{"compound": "AlLaLi2Te4", "space_group": "P2/m", "method": "r2SCAN+D3(BJ)", "computed smallest direct gap [eV]": 0.662}
{"compound": "Rb2SnH6", "space_group": "Fm-3m", "method": "DFT-PBEsol", "computed smallest direct gap [eV]": 1.647}
{"compound": "TlSrCsCl6", "space_group": "P312", "method": "evGW@r2SCAN", "computed smallest direct gap [eV]": 6.091}
{"compound": "MgO", "space_group": "F-43m", "method": "hybrid DFT (HSE06)", "computed smallest direct gap [eV]": 5.222, "measured": "MgO (magnesia, Fm-3m): band gap 7.8 eV"}